Computed values

Formula, System, Theory, Remark, "EB(Co 2p3/2) (EF = 0, calibrated to one experimental line) [eV]"
bare CoSi2(111) slab whose topmost trilayer is Si–Co–Si, "surface Co atom (bonded to 7 Si, and to Si of the adsorbate; 0.5 Å below the adsorbate-free surface's top heavy atom) beside reacted SiH2(NHtBu)2 (split into C8H21N2Si (on Co and Si) and H (on Co and Si)), adsorbate coverage of 0.91 per nm²", RPBE ΔSCF on r2SCAN+rVV10 geometries, "its lab check passed, but had no case like this; its calibration, in a metal, may not carry over; other products may be lower", 778.77
bare Co(0001), "surface Co atom (bonded to 2 H and 9 Co; 0.1 Å above the adsorbate-free surface's top heavy atom; one of 2 alike) beside reacted H2 (split into 2 × H (on Co)), coverage 1.19 per nm²", r2SCAN ΔSCF on r2SCAN+rVV10 geometries, "its calibration, in a metal, may not carry over; other products may be lower; about the mean of a spin-split line", 778.32